* InGaZnO$_4$ (amorphous), In atom (bonded to 6 O; 3.66 Å from the defect) at interstitial H (charge +1; as a hydroxyl; nearest metals Ga at 2.4 Å, In at 2.5 Å, In at 2.7 Å, In at 2.9 Å and In at 3.0 Å): LAK on r2SCAN geometries (remark: such values missed their lab check, which had only other elements; a learned potential made the glass) quadrupole coupling C_Q of ¹¹⁵In 164 MHz
* clean GaAs(110), etch step Cl2(g) → Cl (on 1 As) + Cl (on 1 Ga) (Cl2 breaking its Cl-Cl bond), in-plane supercell area: 1.35 nm2: r2SCAN+rVV10 (remark: not checked against measurements) reaction energy (from the separated reactants to the product) -2.90 eV
* In-Ga-Zn oxide (amorphous, 3:2:1 metal atomic ratio), Ga atom (bonded to 4 O; 3.80 Å from the defect) at an O vacancy holding two H (charge 0; as two H on metals; the missing O was bonded to 2 In, 1 Ga and 1 Zn; nearest metals Zn at 1.9 Å, Ga at 2.1 Å, In at 2.5 Å, In at 3.1 Å and In at 3.6 Å): r2SCAN (remark: such values missed their lab check; a learned potential made the glass) quadrupole coupling C_Q of ⁷¹Ga 28.7 MHz, field-gradient asymmetry η 0.67
* reaction Mo((CH3)3CN)2(N(CH3)2)2(NH)* + H* → Mo((CH3)3CN)2(N(CH3)2)(NH)* + HN(CH3)2* on Mo/N-terminated β-Mo2N(001): RPBE//rev-vdW-DF2 activation barrier from the separately adsorbed reactants 1.52 eV
* ordered Hf$_{0.5}$Zr$_{0.5}$O$_2$ in Pc, no. 7, $\mathrm{Cu_{Hf}}$ center, polar orthorhombic phase, Hf and Zr in alternate (001) planes, charge -1, spin 1, about C1 symmetry, nucleus: Hf with 7 O at 2.03 to 2.32 Å, 3.71 Å from the atom with the most spin: HSE06 (remark: hardly checked against measurements for such a metal; the isotropic part lacks core polarization) principal ¹⁷⁷Hf hyperfine value (smallest in size) 1.04 MHz, principal ¹⁷⁷Hf hyperfine value (middle in size) 1.16 MHz, principal ¹⁷⁷Hf hyperfine value (largest in size) 2.84 MHz
* gas-phase reaction Co(acac)3 + HF → CoF(acac)2 + Hacac, acac: acetylacetonato: PBE0-D3(BJ) (remark: not checked against measurements; the functionals disagree widely; a ground state's spin is unsure) reaction enthalpy at 298 K 59.4 kJ/mol, reaction entropy at 298 K and 1 bar 117 J/(mol K)
* Si(NH$_2$)$_3$-NHSiH$_3$ in water, pre-attack state, target bond denoted by the dash: B3LYP-D4/C-PCM Si-N distance (bond to the leaving group) 1.733 Å
* supported Pd cluster of 6 atoms on α-SiO$_2$(101) (cristobalite) with 4.9 single SiOH/nm², most stable 3D or vertical isomer: r2SCAN+rVV10 (remark: may include a change of the surface itself) shortest Pd-Pd distance within the cluster 2.53 Å, shortest distance to a surface H atom 2.29 Å, net Bader charge on the cluster 0.07 e, net Hirshfeld spin moment on the cluster 2.0 μB, adhesion energy against the free cluster frozen in this shape (positive if bound) 1.92 eV
* the reaction Ir(CH2CHCH2)2* → Ir(CH2CHCH2)(CH2CHCH)* + H* on Ir(211): r2SCAN+rVV10//rev-vdW-DF2 (remark: this method puts whole depositions too far uphill) reaction energy (each species adsorbed separately) -0.53 eV
* zirconium–niobium neutral-atom pair in isolation, most stable electronic state found: scalar-relativistic r2SCAN highest occupied orbital energy (1.3 Å apart) -3.96 eV, highest occupied orbital energy (1.4 Å apart) -3.24 eV, highest occupied orbital energy (1.5 Å apart) -2.78 eV, highest occupied orbital energy (1.6 Å apart) -2.48 eV, highest occupied orbital energy (1.8 Å apart) -3.40 eV, highest occupied orbital energy (2 Å apart) -3.60 eV
* Si$_3$N$_4$(0001) (β phase, NH$_2$: 6.0 nm⁻², NH: 6.0 nm⁻²), F atom (in a molecule with no bond to the surface; bonded to H; accepting an H bond from N, donating an H bond to N) of intact adsorbed HF, surface coverage 0.67 nm⁻²: r2SCAN ΔSCF on r2SCAN+rVV10 geometries (remark: its lab check passed, but had no case like this) core-level F 1s binding energy (from the vacuum level of the adsorbate-free surface, calibrated to one measured line) 688.95 eV
* the gas-phase reaction GeMe3(OEt) → GeMe3 + OEt: PBE0-D3(BJ) Ge-O distance to the leaving ligand in the reactant 1.792 Å, total Wiberg-Mayer bond order to the leaving ligand 0.75, relaxed force constant of the bond that breaks 350 N/m, Bader charge on the leaving ligand in the reactant -0.67 e, electronic dissociation energy to unrelaxed fragments 396 kJ/mol
* aqueous conversion of [Pb(C3H4N2)(H2O)3]²⁺ (distorted seesaw, singlet, ligand bound by 1 ring N, protonated at ring N) to [Pb(C3H4N2)(H2O)5]²⁺ (pentagonal pyramidal, singlet, ligand bound by 1 ring N, protonated at ring N), balanced by liquid water; ligand, in any protonation state: imidazole: LC-ωPBE-D3(BJ)/SMD//B3LYP-D4 with no outer waters (remark: not checked against measurements) standard Gibbs energy change at 25 °C 21.2 kJ/mol
* Si–Si bond breaking by HF attack on Si(OH)$_3$-SiH$_3$ in water (cluster model for Si), 2 additional explicit water molecules, 1 M etchant, associative mechanism: PBE0-D3(BJ)/SMD//B3LYP-D4 (remark: this method missed its lab check) Gibbs energy of the reactant complex relative to the separated reactants (25 °C) 14.8 kJ/mol, Gibbs energy of the first transition state relative to the separated reactants (Si-F forms and 2 H transfers, 25 °C) 57.0 kJ/mol, Gibbs energy of the intermediate relative to the separated reactants (adduct, 25 °C) 50.4 kJ/mol, Gibbs energy of the second transition state relative to the separated reactants (Si-Si breaks and 2 H transfers, 25 °C) 85.4 kJ/mol, Gibbs energy of the product complex relative to the separated reactants (25 °C) -100.0 kJ/mol
* gaseous Ge2, name: digermanium: binary-encounter-Bethe (BEB) theory on Hartree-Fock orbitals with an ωB97M-V threshold peak total electron-impact ionization cross section 9.53 Å²
* amorphous HfO$_2$ film surface with an areal OH density of 6.7/nm², MoO2Cl2 adsorbed on a full inhibitor layer of butylphosphonic acid (bound by BuPO3H2 + OH* → PC4H10O3* + H2O; 3.3 per nm²), 1.19 nm² periodic slab model: ωB97M-V//r2SCAN+rVV10 (remark: not checked against measurements; includes a rearrangement of the surface; one patch of a glass that a learned potential made; the reference layer relaxed to a lower form) molecular adsorption energy (negative if bound) -0.84 eV
* reaction TiCpCl* → TiCl* + (Cp)* on Si-terminated TiSi(210) (axes b < c < a): RPBE//rev-vdW-DF2 (remark: this method puts whole depositions too far uphill) reaction energy (each species adsorbed separately) 1.41 eV
* a Ga dangling bond (backed by three N) near the interface of Al2O3 on Al0.25Ga0.75N(0001), 0.9 Å into the Al0.25Ga0.75N from interface 1, the Ga face, (0001), of Al0.25Ga0.75N against Al2O3, total charge 0, reaction: Ga• + HCl → Ga-Cl + H: HSE06 (remark: one path at one site in one model; not checked against measurements) forward barrier 0.05 eV, reverse barrier 0.52 eV, reaction energy (final less initial state) -0.46 eV
* gaseous IrCp(cod), name: (1,5-cyclooctadiene)(cyclopentadienyl)iridium: ωB97M-V//ωB97X-D3(BJ) C 2p share of the orbital emptied by vertical ionization 70 %, Ir 5d share of the orbital emptied by vertical ionization 21 %, H 1s share of the orbital emptied by vertical ionization 5 %, root-mean-square radius of the orbital emptied by vertical ionization 2.2 Å
* clean (0001) surface of ruthenium, reaction [C5H6O2]H* + Hf(NMe2)4 → [C5H6O2]Hf(NMe2)3* + HNMe2 (Hf(NMe2)4 = tetrakis(dimethylamido)hafnium) at a full inhibitor layer of acetylacetone (enol) (bound by Hacac → C5H7O2* + ½ H2; 2.5 per nm²), 1.57 nm² surface unit cell, gas-phase pressure of 10 Pa: transition-state theory on rev-vdW-DF2//r2SCAN+rVV10 (remark: not checked against measurements; with estimated vibrations) Arrhenius activation energy of the reaction from the adsorbed state (250 °C) 0.55 eV, log10 of the rate constant of the reaction from the adsorbed state in s⁻¹ (250 °C) 3.3, log10 of the reverse rate constant in s⁻¹ (250 °C) 0.3, Arrhenius activation energy of desorption of the gaseous product (250 °C) 0.72 eV, log10 of the rate constant of desorption of the gaseous product in s⁻¹ (250 °C) 11.1, log10 of the reaction probability per collision (250 °C) -8.9
* gas-phase reaction AlMe2(OiPr) → AlMe2 + OiPr: a collision-limit estimate on CCSD(T)//PBE0-D3(BJ) (remark: not checked against measurements) log10 of an upper bound on the high-pressure rate constant in s⁻¹ (200 °C) -36.3, log10 of an upper bound on the high-pressure rate constant in s⁻¹ (300 °C) -26.6, log10 of an upper bound on the high-pressure rate constant in s⁻¹ (400 °C) -19.7
* dissociation of adsorbed CHNH$_2$ into adsorbed CHNH and H on the Al/Ir-terminated IrAl(110) surface: rev-vdW-DF2 N-H distance in the transition state (breaking bond) 1.32 Å, magnitude of the transition state's imaginary frequency (rigid slab) 1367 cm-1, net Bader charge on the adsorbate in the transition state -0.32 e, zero-point correction to the forward barrier -0.20 eV
* gas-phase dissociative ionization e⁻ + Si(CH2SiMe3)Cl3 → Si(CH2SiMe3)Cl2 + Cl⁺ + 2 e⁻: B2GP-PLYP-D3(BJ)//ωB97X-D3(BJ) (remark: not checked against measurements) thermochemical threshold energy at 0 K 17.59 eV
* wurtzite gallium nitride in P6$_3$mc, no. 186, $\mathrm{Sc_{Ga}}$–$\mathrm{H_{i}}$, defect charge +1, Cs point symmetry: r2SCAN bond length H-N (at the defect) 1.023 Å, distance H···N (to the nearest acceptor that the defect's H faces) 2.229 Å, net spin moment 0 μB